First-principles data

compound & symmetry & method & result \\
\hline
ScSe$_{2}$I$_{2}$ & P$\bar{1}$ & r2SCAN+rVV10 & Se–Se nearest-neighbor distance 2.26 angstrom; Sc–Se nearest-neighbor distance 2.81 angstrom; Sc–I nearest-neighbor distance 2.86 angstrom \\
TaV$_{2}$Se$_{4}$S$_{2}$ & P3m1 & r2SCAN+rVV10 & Ta–S nearest-neighbor distance 2.47 angstrom; V–Se nearest-neighbor distance 2.49 angstrom \\
Ni5Ge3 & Cmmm & r²SCAN & Ni–Ge nearest-neighbor distance 2.31 angstrom; Ni–Ni nearest-neighbor distance 2.50 angstrom \\
RbLiPuBr$_{5}$ & C2/c & r2SCAN+rVV10 & Li–Br nearest-neighbor distance 2.50 angstrom; Pu–Br nearest-neighbor distance 2.86 angstrom; Rb–Br nearest-neighbor distance 3.35 angstrom \\
Cs$_{8}$PaO$_{6}$ & R$\bar{3}$ & r2SCAN+rVV10 & Pa–O nearest-neighbor distance 2.22 angstrom; Cs–O nearest-neighbor distance 2.74 angstrom \\
Ti4Ga5Al & P4/m & r²SCAN & Ga–Ga nearest-neighbor distance 2.62 angstrom; Ti–Ga nearest-neighbor distance 2.63 angstrom; Ga–Al nearest-neighbor distance 2.70 angstrom \\
Ba$_{6}$PtP & C2/m & r2SCAN+rVV10 & Ba–Pt nearest-neighbor distance 3.12 angstrom; Ba–P nearest-neighbor distance 3.15 angstrom \\
Zr$_{2}$TiC$_{3}$ & P$\bar{3}$m1 & r²SCAN & Ti–C nearest-neighbor distance 2.24 angstrom; Zr–C nearest-neighbor distance 2.33 angstrom \\
Na2Pu2O7 & P21/m & r2SCAN+U & Pu–O nearest-neighbor distance 1.82 angstrom; Na–O nearest-neighbor distance 2.35 angstrom \\
Sr$_{2}$AgGa$_{3}$ & Fmmm & r²SCAN & Ga–Ga nearest-neighbor distance 2.50 angstrom; Ag–Ga nearest-neighbor distance 2.67 angstrom; Sr–Ag nearest-neighbor distance 3.34 angstrom \\
K$_{3}$TlNp$_{2}$S$_{6}$ & C2/m & r2SCAN+rVV10 & Np–S nearest-neighbor distance 2.54 angstrom; K–S nearest-neighbor distance 3.04 angstrom; Tl–S nearest-neighbor distance 3.09 angstrom \\
C$_{19}$H$_{16}$ClNO$_{2}$ & P$\bar{1}$ & r2SCAN+rVV10 & C–H nearest-neighbor distance 1.08 angstrom; C–O nearest-neighbor distance 1.22 angstrom; C–N nearest-neighbor distance 1.31 angstrom; C–C nearest-neighbor distance 1.37 angstrom; C–Cl nearest-neighbor distance 1.74 angstrom \\
Cs2Tl3InI6 & C2/m & r2SCAN+rVV10 & Tl–I nearest-neighbor distance 3.45 angstrom; In–I nearest-neighbor distance 3.50 angstrom; Cs–I nearest-neighbor distance 3.72 angstrom \\
La$_{2}$Cu$_{4}$AuSi$_{3}$ & P$\bar{4}$m2 & r²SCAN & Cu–Si nearest-neighbor distance 2.36 angstrom; Cu–Au nearest-neighbor distance 2.51 angstrom; La–Cu nearest-neighbor distance 3.19 angstrom \\
Ti$_{2}$NbCu$_{2}$Zn$_{2}$ & C2/m & r²SCAN & Cu–Cu nearest-neighbor distance 2.47 angstrom; Cu–Zn nearest-neighbor distance 2.55 angstrom; Ti–Cu nearest-neighbor distance 2.58 angstrom; Nb–Cu nearest-neighbor distance 2.67 angstrom \\
Na$_{4}$Sm$_{3}$BiSe$_{8}$ & R$\bar{3}$m & r2SCAN+rVV10 & Sm–Se nearest-neighbor distance 2.92 angstrom; Bi–Se nearest-neighbor distance 2.93 angstrom; Na–Se nearest-neighbor distance 3.01 angstrom \\